Simulation summary

reactant complex of the gas-phase abstraction Rh(C2H4)2(acac) + OH → Rh(CH3C(O)CHC(CH2)O)(C2H4)2 + H2O, doublet; acac: acetylacetonate by r²SCAN-D4//ωB97X-D3(BJ) (remark: not checked against measurements) => enthalpy at 298 K relative to the separated reactants -132.3 kJ/mol
reactant complex of the gas-phase protolysis Rh(acac)3 + CH3OH → Rh(CH3O)(acac)2 + Hacac, singlet; Hacac: acetylacetone (enol), acac: acetylacetonate by r²SCAN-D4//ωB97X-D3(BJ) (remark: not checked against measurements) => enthalpy at 298 K relative to the separated reactants -37.0 kJ/mol
pre-reactive complex of the abstraction IrCl3 + CH3 → IrCl2 + CH3Cl in the gas phase, quartet by ωB97M-V//ωB97X-D3(BJ) (remark: not checked against measurements; strong spin-orbit coupling is left out) => enthalpy at 298 K relative to the separated reactants -172.9 kJ/mol
the reactant complex of the gas-phase reaction MoOCl4 + SiF(OH)(OSiH3)2 → MoO(OSiF(OSiH3)2)Cl3 + HCl, singlet; second reactant: a molecular model of a silanol beside a fluoride; surface modeled: silica by r²SCAN-D4//ωB97X-D3(BJ) (remark: not checked against measurements) => enthalpy at 298 K relative to the separated reactants -58.7 kJ/mol
product complex of the gas-phase reaction Ru(cyclo[CHCHCHCHN])(EtCp) + SiH(NH2)3 → RuH(EtCp) + Si(NH2)3(cyclo[NCHCHCHCH]), singlet; second reactant: a molecular model of a hydride on nitride; surface modeled: silicon nitride by r²SCAN-D4//ωB97X-D3(BJ) (remark: not checked against measurements) => enthalpy at 298 K relative to the separated reactants 5.5 kJ/mol
the reactant complex of the gas-phase reaction Si(OCH3)3(CH2CH2CH3) + SiH(OSiH3)3 → SiH(OCH3)2(CH2CH2CH3) + Si(OCH3)(OSiH3)3, singlet; second reactant: a molecular model of a hydride; surface modeled: silica by PBE0-D3(BJ)//ωB97X-D3(BJ) (remark: not checked against measurements) => enthalpy at 298 K relative to the separated reactants -31.9 kJ/mol
the reactant complex of the gas-phase ligand exchange TaF5 + Zn(C2H5)2 → Ta(C2H5)F4 + Zn(C2H5)F, singlet by r²SCAN-D4//ωB97X-D3(BJ) (remark: not checked against measurements) => enthalpy at 298 K relative to the separated reactants -26.9 kJ/mol
complex of HfF3I with AlFI2 formed when HfF4 and AlI3 exchange ligands in the gas phase, singlet by ωB97M-V//ωB97X-D3(BJ) (remark: not checked against measurements) => enthalpy at 298 K relative to the separated reactants -138.5 kJ/mol